formula & symmetry & theory & mean separation ⟨d⟩ between iodine and its 3 closest neighbors [angstrom] & mean separation ⟨d⟩ between bromine and its 3 closest neighbors [angstrom] \\
\hline
ordered WAsI$_{0.75}$Br$_{0.25}$ & Pm, no. 6 & r2SCAN+D3(BJ) & 2.753 & 2.692 \\
ordered PbMg$_{2}$I$_{5.5}$Br$_{0.5}$ & Pm, no. 6 & PBE+D3(BJ) & 3.031 & 2.770 \\